DFT results

| Formula | Symmetry | Theory | Remark | Result |
|---|---|---|---|---|
| HfMn2P2 | I4/mmm | optB88-vdW | doubtful: it includes the strain energy of another functional's geometry | ΔH<sub>f</sub> -0.74 eV atom⁻¹ |
| La<sub>2</sub>CoPtGa<sub>4</sub>Al<sub>8</sub> | No. 139 | PET-OMat-S (machine-learned potential) | without LO-TO splitting | highest optical phonon frequency at Γ 333 1/cm |